compound	system	method	remark	Gibbs energy ΔG of the fourth TS (silicon–nitrogen bond cleavage and hydrogen transfer) relative to the separate reactants at 25 °C [kJ/mol]	Gibbs free energy of the product complex relative to the separated reactants at 25 °C [kJ/mol]
the aqueous cleavage of the Si-N bond of Si(NH2)(OH)2-N(SiH3)2 (a cluster model of silicon nitride) by OH⁻ with N(CH3)4⁺	3 further explicit waters, etchant at 1 mol/L, its parts already together, associative path	LC-ωPBE-D3(BJ)/SMD//B3LYP-D4	this method missed its lab check	49.2	-27.4